| crystal | space group | case | method | remark | result |
|---|---|---|---|---|---|
| Zn₂Ni₄La | I4/mmm, #139 | neutral lanthanum monovacancy, 28-site supercell | LDA | - | near-Fermi-level density of states (DOS, window half-width ≈ 0.4 eV) 1.061 states/eV per atom |
| GaRhSr | P4/nmm, #129 | (100)-oriented surface, 13.1 Å slab | HSE06 | - | electron work function 2.8 eV |
| V₂AuCuAg₄Te₈ | I4̄m2, #119 | - | PBEsol | - | V/N 29 A^3/atom |
| SnC₅Si₂ | I4̄, #82 | - | GFN1-xTB (tight binding) | - | bulk modulus B_0 242 GPa |
| IrCa₂O₄ | Cmmm, #65 | neutral calcium self-interstitial, 28-site supercell | PBEsol | - | near-Fermi-level density of states (DOS, window half-width ≈ 0.4 eV) 0.372 states/eV per atom |
| InZr₄Ge | P4/mcc, #124 | cadmium incorporated on the indium sublattice, 12.5% Cd substitution | r2SCAN | doubtful | near-Fermi-level density of states (DOS, window half-width ≈ 0.4 eV) 0.795 states/eV per atom |
| ordered CdS₀.₅Se₀.₅ | Pmm2, #25 | neutral cadmium monovacancy (next to 4 Se), 24-site supercell | M06-SX | doubtful: the moment doesn't fit the electron count, so bands are partly filled on this k-mesh | calculated widest band gap in the vicinity of the Fermi level 1.044 eV; calculated occupied-unoccupied gap 0.000 eV; total spin moment m_s of the cell 0.992 μB; maximum local spin moment 0.248 μB |
| RuMnCrSb | F4̄3m, #216 | - | rMS-RPBEl | - | near-Fermi-level density of states (DOS, window half-width ≈ 0.4 eV) 0.581 states/eV per atom; spin polarisation near the Fermi level 25.81 %; maximum local spin moment 3.891 μB |
| Zn₂Ag₂Sr | P4/nmm, #129 | (100)-oriented surface, 6.7 Å slab | r2SCAN | - | near-Fermi-level density of states (DOS, window half-width ≈ 0.2 eV) 0.395 states/eV per atom |
| MgRhGa | P31m | - | PBEsol | - | near-Fermi-level density of states (DOS, window half-width ≈ 0.4 eV) 0.388 states/eV per atom |
| Zn₃Mg₂Se₂Te₃ | R3m, #160 | - | r2SCAN | - | formation enthalpy -0.9 eV/atom |
| CaMg2Au2 | P2/m | Pd substituting for Au, 1 in 12 | PBEsol | - | substitution energy E_sub 0.0 eV |
| Pd₆BaGe₄ | P6̄m2, #187 | - | AM05 | - | near-Fermi-level density of states (DOS, window half-width ≈ 0.4 eV) 0.442 states/eV per atom |
| CaSr₅ | P6̄2m, #189 | - | PBEsol | - | bulk modulus B_0 13 GPa |
| GaMo₂C MAX phase | P6₃/mmc, #194 | silicon incorporated on the carbon sublattice, site fraction 1/8 | HSE06 | - | substitution energy E_sub 2.1 eV |
| GaCo₅Mn₆ | Cmmm, #65 | - | HSE06 | - | total magnetic moment per atom 2.4 μB per atom |